## gallium(III) nitride, Mn_Ga-B_Ga, charge +1, C1 symmetry, local vibrational mode: the 2nd highest of 10
r²SCAN results
remark: may lie within the host's longitudinal optical band
share of the mode's kinetic energy (on the defect's B): 0.36
share of the mode's kinetic energy (on an N 1.65 Å from the defect's B, the higher in share of 2 such): 0.15
share of the mode's kinetic energy (on an N 1.65 Å from the defect's B, the lower in share of 2 such): 0.12
share of the mode's kinetic energy (on an N 1.67 Å from the defect's B): 0.06
angle of the motion from the c axis (for the defect's B): 11 degrees